DFT results

diamond cubic Si [Fd-3m]; Tersoff (force field); Γ-point frequency of the computational cell's topmost phonon branch: 626.7 cm^-1
SnGeO4 [P2]; r2SCAN meta-GGA; Γ-point frequency of the computational cell's topmost phonon branch: 893.3 cm^-1
Cu6BrF2I3 [P31m]; DFT (PBEsol); Γ-point frequency of the computational cell's topmost phonon branch: 331.4 cm^-1
cubic rubidium hexaiodostannate; MACE-MPA-0 (machine-learned potential); Γ-point frequency of the computational cell's topmost phonon branch: 148.7 cm^-1
cubic SrHfO3 [Pm-3m]; DFT (PBEsol); Γ-point frequency of the computational cell's topmost phonon branch: 878.2 cm^-1
Al3GaPAs2Sb [Cm]; GFN1-xTB (tight binding); Γ-point frequency of the computational cell's topmost phonon branch: 381.4 cm^-1; excess enthalpy over a mechanical mixture of Cm Ga4PAs2Sb and Cm Al4PAs2Sb: -23.07 meV atom⁻¹
MgGeTi2O6 [R3]; SevenNet-0 (machine-learned potential); Γ-point frequency of the computational cell's topmost phonon branch: 645.0 cm^-1
TiSn2SiO8 [P3m1]; DFT (PBEsol); Γ-point frequency of the computational cell's topmost phonon branch: 1077 cm^-1